[PBEsol on rescaled r2SCAN geometries] Al3Hf (#139), isolated [100] wire in vacuum, 0.81 nm in diameter,, D022, Al9Hf3 per repeat unit, i.e. 12 atoms (remark: not checked against measurements): energy per atom relative to the bulk crystal at 0 K = 1.132 eV atom⁻¹, excess energy per unit nominal surface area at 0 K = 2.18 J/m2
[PBEsol on rescaled r2SCAN geometries] titanium disilicide (#63), freestanding 0.8-nm-thick (110)-oriented thin film, 14 atomic planes, both surfaces truncated at the Si plane 0.40 Å above the next Si plane (remark: not checked against measurements): E − E_bulk per atom (0 K, μ of excess atoms set to that of diamond-cubic Si) = 0.421 eV atom⁻¹, excess energy normalized by nominal surface area (T = 0 K, extra atoms referred to diamond-phase Si) = 1.92 J/m2
[PBEsol on rescaled r2SCAN geometries] Ru2Al3 (#139), freestanding 1.86-nm-thick (101)-oriented thin film, 31 atomic planes, both surfaces truncated at the Al plane 0.58 Å above the next Al plane (remark: not checked against measurements): energy per atom relative to the bulk crystal at 0 K (excess atoms referenced to Al metal) = 0.169 eV atom⁻¹, excess energy per unit nominal surface area at 0 K with metallic aluminum as the reference for surplus atoms = 1.87 J/m2
[r²SCAN] palladium monosilicide (#62), isolated [001] wire in vacuum, 0.86 nm in diameter,, 24 atoms/cell, cell formula Pd12Si12 (remark: not checked against measurements; partly reconstructed from the ideal cut): energy per atom relative to the bulk crystal at 0 K = 0.648 eV atom⁻¹, excess energy per unit nominal surface area at 0 K = 1.51 J/m2
[RPBE on rescaled r2SCAN geometries] Pt2Si (I4/mmm), free-standing 3.08 nm thick (001) film, 21 atomic layers, both faces Si-terminated (remark: not checked against measurements): E − E_bulk per atom (0 K, μ of excess atoms set to that of diamond-cubic Si) = 0.051 eV atom⁻¹, excess energy normalized by nominal surface area (T = 0 K, extra atoms referred to diamond-phase Si) = 0.79 J/m2
[r²SCAN] Ti (P63/mmc), free-standing 1.16 nm thick (0001) film, 5 atomic layers (remark: not checked against measurements; magnetic here, unlike the bulk, perhaps spuriously): energy per atom relative to the bulk crystal at 0 K = 0.369 eV atom⁻¹, excess energy per unit nominal surface area at 0 K = 1.98 J/m2
[PBEsol on rescaled r2SCAN geometries] zirconium trialuminide (#139), isolated [100] wire in vacuum, 1.15 nm in diameter,, D0₂₃ structure, repeat unit Al18Zr6 (24 atoms) (remark: not checked against measurements): energy per atom relative to the bulk crystal at 0 K = 0.759 eV atom⁻¹, excess energy per unit nominal surface area at 0 K = 2.04 J/m2
[PBEsol on rescaled r2SCAN geometries] ZrN (Fm-3m), free-standing 3.04 nm thick (111) film, 23 atomic layers, both faces Zr-terminated (remark: not checked against measurements): energy per atom relative to the bulk crystal at 0 K (excess atoms referenced to Zr metal) = 0.092 eV atom⁻¹, excess energy per unit nominal surface area at 0 K with metallic zirconium as the reference for surplus atoms = 1.90 J/m2
[r²SCAN] ruthenium monosilicide (#221), freestanding 2.27-nm-thick (110)-oriented thin film, 11-layer slab (remark: not checked against measurements): energy per atom relative to the bulk crystal at 0 K = 0.113 eV atom⁻¹, excess energy per unit nominal surface area at 0 K = 1.66 J/m2
[PBEsol on rescaled r2SCAN geometries] tantalum carbide (#225), isolated [100] wire in vacuum, 0.76 nm in diameter,, 18 atoms/cell, cell formula Ta9C9 (remark: not checked against measurements): energy per atom relative to the bulk crystal at 0 K = 0.876 eV atom⁻¹, excess energy per unit nominal surface area at 0 K = 2.41 J/m2